Computed values

Task: estimate the r2SCAN+rVV10 result for Fe on the Ir site ($\mathrm{Fe_{Ir}}$) in IrCo$_{3}$Si$_{4}$ (space group R3) (1 out of 4).
Answer: substitution energy 0.59 eV

Q: What does PBE+D3(BJ) give for Se on the Te site ($\mathrm{Se_{Te}}$) in Sn$_{2}$S$_{3}$Te (space group P3m1) (1 out of 4)?
A: The substitution energy is -0.60 eV.

Q: What does r²SCAN give for Zn on the Si site ($\mathrm{Zn_{Si}}$) (next to 2 Ge, 3 Mo, 3 Si and 2 W) in W$_{2}$MoGe$_{2}$Si$_{4}$ (space group Cm) (1 out of 12) (remark: doubtful: it includes the strain energy of another functional's geometry)?
A: The substitution energy is 0.97 eV.

Q: What does PBEsol+D3 give for As substituting for Se (site 2 of 2) in Al4TeSe2S (space group P3m1) (1 in 8) (remark: doubtful: it includes the strain energy of another functional's geometry)?
A: The substitution energy is 1.76 eV.

Task: estimate the PBEsol result for Hf on the Y site ($\mathrm{Hf_{Y}}$) in hexagonal YSi$_{2}$ (1 out of 12).
Answer: substitution energy 1.29 eV

Q: What does optB86b-vdW give for Ge substituting for Si (14-fold site) in TiTaSi4 (space group F222) (1 in 24) (remark: doubtful: it includes the strain energy of another functional's geometry)?
A: The substitution energy is 0.36 eV.

Task: estimate the MACE-MPA-0 (machine-learned potential) result for Cl on the S site ($\mathrm{Cl_{S}}$) in WMoSTe$_{3}$ (space group P3m1) (1 out of 4) (remark: doubtful: it includes the strain energy of another functional's geometry).
Answer: substitution energy 0.69 eV

Task: estimate the PBEsol result for S substituting for P (next to 3 Ta and 3 W) in TaWMoP3 (space group P3m1) (1 in 12) (remark: doubtful: it includes the strain energy of another functional's geometry).
Answer: substitution energy 0.46 eV

Q: What does revPBE give for S on the N site ($\mathrm{S_{N}}$) (next to 1 Ge and 2 Si) in Ge$_{3}$Si$_{3}$N$_{8}$ (space group P$\bar{6}$) (1 out of 24) (remark: doubtful: it includes the strain energy of another functional's geometry)?
A: The substitution energy is 3.70 eV.

Task: estimate the PBE result for Se on the P site ($\mathrm{Se_{P}}$) in Al$_{4}$P$_{2}$AsSb (space group P$\bar{4}$2m) (1 out of 8).
Answer: substitution energy 0.33 eV

Task: estimate the r²SCAN result for Nb on the Mo site ($\mathrm{Nb_{Mo}}$) in W$_{2}$MoSi$_{6}$ (space group C222) (1 out of 4).
Answer: substitution energy -0.32 eV

Task: estimate the LDA result for Br on the S site ($\mathrm{Br_{S}}$) (site 3 of 3) in In$_{2}$Ga$_{2}$S$_{3}$Se (space group P3m1) (1 out of 12) (remark: doubtful: it includes the strain energy of another functional's geometry).
Answer: substitution energy 0.62 eV

Q: What does r2SCAN+rVV10 give for Ag on the Mg site ($\mathrm{Ag_{Mg}}$) (site 2 of 3) in Mg$_{7}$Li (space group P$\bar{6}$m2) (1 out of 21) (remark: doubtful: it includes the strain energy of another functional's geometry)?
A: The substitution energy is -0.24 eV.

Q: What does r²SCAN give for C on the N site ($\mathrm{C_{N}}$) (next to 3 Al and 1 Ga) in Ga$_{4}$AlN$_{3}$P$_{2}$ (space group Cm) (1 out of 9)?
A: The substitution energy is 1.95 eV.

Task: estimate the PBEsol result for Al on the Si site ($\mathrm{Al_{Si}}$) (site 2 of 2) in HfZrSi$_{2}$O$_{8}$ (space group I$\bar{4}$m2) (1 out of 6).
Answer: substitution energy 2.98 eV

Q: What does PBE+D3(BJ) give for Nb substituting for Mo in WMoS4 (space group Pmma) (1 in 4)?
A: The substitution energy is -0.47 eV.

Task: estimate the PET-OMat-S (machine-learned potential) result for Ti on the Zr site ($\mathrm{Ti_{Zr}}$) in ZrPtGe (space group F$\bar{4}$3m) (1 out of 8).
Answer: substitution energy 0.53 eV

Q: What does PBEsol give for Cu substituting for Ag in Na3AgO (space group R-3m) (1 in 7)?
A: The substitution energy is 0.79 eV.

Q: What does PBE+D3(BJ) give for an aluminum atom occupying an antimony lattice site (next to 2 S, 1 Se and 3 Te) in Sb2SeSTe (space group P2/m, monoclinic) (substitution level 1/16) (remark: doubtful)?
A: The substitution energy is -1.09 eV.

Task: estimate the PBE result for Zn on the Ni site ($\mathrm{Zn_{Ni}}$) in NiSi (space group Pmmn) (1 out of 16) (remark: doubtful: it includes the strain energy of another functional's geometry).
Answer: substitution energy 2.30 eV

Task: estimate the PET-MAD-S 1.6 (machine-learned potential) result for vanadium at a substitutional site in Mo (1 out of 32).
Answer: substitution energy -0.51 eV

Q: What does PBEsol give for Hg on the Ga site ($\mathrm{Hg_{Ga}}$) in GaAlP$_{2}$ (space group P$\bar{4}$m2) (1 out of 8) (remark: doubtful)?
A: The substitution energy is 1.87 eV.

Q: What does PBE give for Si on the P site ($\mathrm{Si_{P}}$) in Ga$_{3}$NPAs (space group P3m1) (1 out of 4)?
A: The substitution energy is 1.63 eV.

Task: estimate the PBE result for S on the C site ($\mathrm{S_{C}}$) in HfC (space group I4/mmm) ((001)-oriented, in-plane biaxial strain of +1%, 1 of 16 sites doped) (remark: doubtful: it includes the strain energy of another functional's geometry).
Answer: substitution energy -0.64 eV

Task: estimate the PBE result for La on the Ba site ($\mathrm{La_{Ba}}$) (13-fold site) in Ba$_{5}$Si$_{3}$ (space group P4/ncc) (1 out of 20).
Answer: substitution energy -0.08 eV

Q: What does PBE give for Se substituting for N (site 3 of 4) in Sc5AlN6 (space group P2/m) (1 in 12) (remark: doubtful: it includes the strain energy of another functional's geometry)?
A: The substitution energy is 3.25 eV.

Task: estimate the PW91 result for Zn on the Li site ($\mathrm{Zn_{Li}}$) (site 1 of 2) in Li$_{2}$TaNbO$_{6}$ (space group R3) (1 out of 8) (remark: doubtful: it includes the strain energy of another functional's geometry).
Answer: substitution energy 2.88 eV

Q: What does PBEsol give for Se on the P site ($\mathrm{Se_{P}}$) in antifluorite Ir$_{2}$P (1 out of 8) (remark: doubtful: it includes the strain energy of another functional's geometry)?
A: The substitution energy is 3.14 eV.

Task: estimate the SevenNet-0 (machine-learned potential) result for Sb on the As site ($\mathrm{Sb_{As}}$) (site 1 of 2) in BaSrPd$_{4}$As$_{4}$ (space group C2/m) (1 out of 12).
Answer: substitution energy 0.15 eV

Q: What does PBEsol give for Sc on the Zr site ($\mathrm{Sc_{Zr}}$) in Zr$_{3}$CN (space group R$\bar{3}$) (1 out of 18)?
A: The substitution energy is 0.32 eV.

Task: estimate the PBE+D3(BJ) result for Ta on the Nb site ($\mathrm{Ta_{Nb}}$) (site 4 of 4) in Nb$_{4}$Se$_{7}$Te (space group P3m1) (1 out of 12).
Answer: substitution energy 0.15 eV

Q: What does LDA give for Te on the Sb site ($\mathrm{Te_{Sb}}$) (site 2 of 5) in In$_{2}$Ga$_{4}$PSb$_{5}$ (space group Pm) (1 out of 10) (remark: doubtful: it includes the strain energy of another functional's geometry)?
A: The substitution energy is 0.08 eV.